rhombohedral Cs2TiCl3Br3 (space group R3m, rhombohedral) | PET-OMat-S (machine-learned potential) | formation energy per atom -1.86 eV atom⁻¹
Mg2CdZnO4 (space group P4mm), (110) surface, 6.6 Å film | MACE-MPA-0 (machine-learned potential) | surface energy per unit area 0.59 J/m2
tetragonal Ce2BiO2 (space group I4/mmm, tetragonal) | DFT (PBE) | mean density of states in a window of roughly ±0.2 eV centred on EF 0.206 states/eV per atom | spin polarization near EF 6.13 % | maximum atom-resolved spin moment 1.028 μ_B
Pt7Au (space group Fm-3m), neutral Au-on-Pt antisite (next to 12 Pt), 32-atom cell, Au-rich | PET-OMat-S (machine-learned potential) | defect formation energy 0.30 eV